Task: estimate the PET-OMat-S (machine-learned potential) result for the (0001) surface plane of Rh2NiAl4 in R-3m, #166 (13.3 Å film).
Answer: specific surface energy 1.4 J/m2

Q: What does HSE06 give for Ca3Ru4Ga4 in I-43m, #217?
A: The average DOS within approximately ±0.4 eV of the Fermi level is 0.414 states/eV per atom.

Task: estimate the PET-OMat-S (machine-learned potential) result for Al incorporated on the Zn sublattice (Al_Zn) in PbSn2ZnS4 in P1, #1 (1 in 4).
Answer: ΔE_sub -0.7 eV

Q: What does HSE06 give for the (11-20) surface plane of V4GaGeC2 in P-6m2, #187 (5.9 Å film)?
A: The average DOS within approximately ±0.2 eV of the Fermi level is 0.463 states/eV per atom.

Q: What does PBEsol give for Si incorporated on the P sublattice (Si_P) in Zn2PBr in I-42d, #122 (1 in 10)?
A: The net magnetic moment of the simulation cell (spin only) is 1 Bohr magnetons and the largest on-site spin moment is 0.190 Bohr magnetons.

Task: estimate the r²SCAN result for Zr incorporated on the Ti sublattice (Zr_Ti) in Ti2In5 in P4/mbm, #127 (12.5% Zr).
Answer: unit-cell parameter a 10.07 Å, c 3.004 Å, average of the 12 shortest interatomic distances from the doping site 3.057 Å and relative change in volume per atom 1.372 %

Task: estimate the PBEsol result for a (11-20)-oriented film of Ti2InN (about 9 Å thick (on the ordered crystal's own axes)).
Answer: unit-cell parameter a 5.307 Å, b 7.152 Å, average nearest-neighbor distance 2.235 Å and distance between the outermost atomic planes 8.057 Å

Q: What does HSE06 give for NaBeP in P63/mmc?
A: The calculated E_gap is 2.2 eV.

Task: estimate the LDA result for the (110) surface of Sn3AsTe2 in I4/mmm (9.1 Å film).
Answer: vacuum work function 4.7 eV

Task: estimate the HSE03 result for the (001) surface plane of inverse trirutile Cr2TeO6 (18.3 Å film).
Answer: largest on-site spin moment 2.608 Bohr magnetons

Q: What does HSE06 give for the (010) surface plane of Cs2AgVS4 in Fddd, #70 (17.4 Å film)?
A: The average nearest-neighbor distance is 2.516 Å, the geometric slab thickness excluding atomic radii is 16.38 Å and the closest atom–atom distance is 2.130 Å.

Q: What does HISS give for Co2Ru4Ge2Si in Amm2?
A: The total magnetic moment per atom is 0.8 μB/atom.